{"formula": "Ba6Mg5Ag(010) slab", "sg": "Cmmm, No. 65", "case": "9.0 Å thick film", "xc": "HSE06", "remark": "doubtful", "electronic DOS in a window of about ±0.2 eV centered on the Fermi energy [states/eV per atom]": 0.991}
{"formula": "CaRhSiN(100) slab", "sg": "P4/nmm, No. 129", "case": "7.7 Å thick film", "xc": "r²SCAN+D3(BJ)", "remark": "doubtful", "electronic DOS in a window of about ±0.2 eV centered on the Fermi energy [states/eV per atom]": 0.236}
{"formula": "Nb5Ir4Pd(101) slab", "sg": "P4/mmm, No. 123", "case": "5.6 Å thick film", "xc": "r2SCAN", "electronic DOS in a window of about ±0.2 eV centered on the Fermi energy [states/eV per atom]": 1.083}
{"formula": "Pt2In3", "case": "(0001)-oriented slab, about 11 Å thick, with tin in place of the outermost indium", "xc": "PBEsol", "electronic DOS in a window of about ±0.2 eV centered on the Fermi energy [states/eV per atom]": 0.503}
{"formula": "V2Al3", "case": "(100)-oriented slab, approximately 9 Å thick, {310} in cubic notation", "xc": "PBEsol", "electronic DOS in a window of about ±0.2 eV centered on the Fermi energy [states/eV per atom]": 0.785}
{"formula": "BaLaTe2(10-10) slab", "sg": "R-3m, No. 166", "case": "8.0 Å thick film", "xc": "mTASK", "electronic DOS in a window of about ±0.2 eV centered on the Fermi energy [states/eV per atom]": 0.534}
{"formula": "Ta2Si(100) slab", "sg": "Pnma, No. 62", "case": "13.4 Å thick film", "xc": "LDA", "electronic DOS in a window of about ±0.2 eV centered on the Fermi energy [states/eV per atom]": 0.619}
{"formula": "MgZrPtPd(110) slab", "sg": "F-43m, No. 216", "case": "6.9 Å thick film", "xc": "r²SCAN+D3(BJ)+SOC", "remark": "doubtful", "electronic DOS in a window of about ±0.2 eV centered on the Fermi energy [states/eV per atom]": 0.664}
{"formula": "BaSrPtSi(11-20) slab", "sg": "R3m, No. 160", "case": "10.7 Å thick film", "xc": "r2SCAN", "electronic DOS in a window of about ±0.2 eV centered on the Fermi energy [states/eV per atom]": 0.764}
{"formula": "Sc5CN4", "sg": "I4/m", "case": "(001) surface, 9.0 Å film", "xc": "r2SCAN", "electronic DOS in a window of about ±0.2 eV centered on the Fermi energy [states/eV per atom]": 0.424}
{"formula": "Zr2Ni4GaSb", "sg": "P-3m1", "xc": "PBEsol", "electronic DOS in a window of about ±0.2 eV centered on the Fermi energy [states/eV per atom]": 0.549, "Voigt–Reuss–Hill shear modulus [GPa]": 72.82, "isotropic Young's modulus in the Voigt–Reuss–Hill (VRH) scheme [GPa]": 190.6, "elastic modulus C11 [GPa]": 277.7, "elastic modulus C12 [GPa]": 135.9, "elastic modulus C13 [GPa]": 108.0}
{"formula": "VNiGe(110) slab", "sg": "Pnma, No. 62", "case": "9.3 Å thick film", "xc": "r2SCAN", "electronic DOS in a window of about ±0.2 eV centered on the Fermi energy [states/eV per atom]": 0.889}
{"formula": "TiRu5Al4(110) slab", "sg": "P4/mmm, No. 123", "case": "6.4 Å thick film", "xc": "HISS", "electronic DOS in a window of about ±0.2 eV centered on the Fermi energy [states/eV per atom]": 0.390}
{"formula": "Zr4Al", "sg": "I4/m", "xc": "r2SCAN", "electronic DOS in a window of about ±0.2 eV centered on the Fermi energy [states/eV per atom]": 1.190}
{"formula": "RuRhPtAl3(010) slab", "sg": "Amm2, No. 38", "case": "8.3 Å thick film", "xc": "HSE06", "electronic DOS in a window of about ±0.2 eV centered on the Fermi energy [states/eV per atom]": 0.264}
{"formula": "Sc4PtAu2Zn(11-20) slab", "sg": "R-3m, No. 166", "case": "7.0 Å thick film", "xc": "r2SCAN", "electronic DOS in a window of about ±0.2 eV centered on the Fermi energy [states/eV per atom]": 0.811}
{"formula": "PtSi2(010) slab", "sg": "Pnnm, No. 58", "case": "12.0 Å thick film", "xc": "r2SCAN", "electronic DOS in a window of about ±0.2 eV centered on the Fermi energy [states/eV per atom]": 0.415}
{"formula": "Ti3InN(010) slab", "sg": "C2/m, No. 12", "case": "8.3 Å thick film", "xc": "r2SCAN", "electronic DOS in a window of about ±0.2 eV centered on the Fermi energy [states/eV per atom]": 0.881}
{"formula": "Ta3WMo2(110) slab", "sg": "P4/mmm, No. 123", "case": "6.8 Å thick film", "xc": "GAM", "electronic DOS in a window of about ±0.2 eV centered on the Fermi energy [states/eV per atom]": 1.107}
{"formula": "Ru2Ni3Al5(100) slab", "sg": "Cmmm, No. 65", "case": "4.1 Å thick film", "xc": "r²SCAN+rVV10", "electronic DOS in a window of about ±0.2 eV centered on the Fermi energy [states/eV per atom]": 0.688}
{"formula": "FeRh5Ga4", "sg": "P4/mmm", "case": "(110) surface, 4.2 Å film", "xc": "PBEsol", "electronic DOS in a window of about ±0.2 eV centered on the Fermi energy [states/eV per atom]": 0.728, "largest on-site spin moment [μ_B]": 3.195}
{"formula": "Zr2Al3(100) slab", "sg": "Fdd2, No. 43", "case": "11.9 Å thick film", "xc": "HSE06", "electronic DOS in a window of about ±0.2 eV centered on the Fermi energy [states/eV per atom]": 0.443}
{"formula": "padmaite (PdBiSe)", "case": "(001)-oriented surface, 12.8 Å thick film", "xc": "r²SCAN+SOC", "electronic DOS in a window of about ±0.2 eV centered on the Fermi energy [states/eV per atom]": 0.400}
{"formula": "Ni6SiS2(100) slab", "sg": "I4mm, No. 107", "case": "6.9 Å thick film", "xc": "PBEsol", "electronic DOS in a window of about ±0.2 eV centered on the Fermi energy [states/eV per atom]": 0.757}
{"formula": "V2PdAgS4(11-20) slab", "sg": "P-3m1, No. 164", "case": "4.7 Å thick film", "xc": "PBEsol", "electronic DOS in a window of about ±0.2 eV centered on the Fermi energy [states/eV per atom]": 0.803}
{"formula": "LaIr2Ge2(100) slab", "sg": "P4/nmm, No. 129", "case": "4.3 Å thick film", "xc": "r2SCAN", "electronic DOS in a window of about ±0.2 eV centered on the Fermi energy [states/eV per atom]": 0.421}
{"formula": "Nb2MoGa2", "sg": "P4/mbm", "case": "(100) surface, 6.7 Å film", "xc": "r2SCAN", "electronic DOS in a window of about ±0.2 eV centered on the Fermi energy [states/eV per atom]": 0.825}
{"formula": "TiTa2W8", "case": "(001)-oriented slab, thickness t ≈ 14 Å (ordered-cell indices), Nb substitution at the outermost W sites", "xc": "WC", "electronic DOS in a window of about ±0.2 eV centered on the Fermi energy [states/eV per atom]": 0.749}
{"formula": "RaN2(010) slab", "sg": "C2/c, No. 15", "case": "4.5 Å thick film", "xc": "rMS-RPBEl", "electronic DOS in a window of about ±0.2 eV centered on the Fermi energy [states/eV per atom]": 0.678}
{"formula": "YZrZn2", "sg": "P4/mmm, No. 123", "xc": "LDA", "electronic DOS in a window of about ±0.2 eV centered on the Fermi energy [states/eV per atom]": 0.885, "mean Fermi velocity ⟨vF⟩ [10⁵ m/s]": 2.232}
{"formula": "FeCo5(101) slab", "sg": "P4/mmm, No. 123", "case": "14.3 Å thick film", "xc": "HSE12", "remark": "doubtful: the run may have ended in a false, metastable or unconverged electronic or spin state", "electronic DOS in a window of about ±0.2 eV centered on the Fermi energy [states/eV per atom]": 0.191, "spin polarization near the Fermi level [%]": 4.67}
{"formula": "Pd3Au8", "sg": "C2/m", "case": "(100) surface, 8.6 Å film", "xc": "r2SCAN", "electronic DOS in a window of about ±0.2 eV centered on the Fermi energy [states/eV per atom]": 0.294}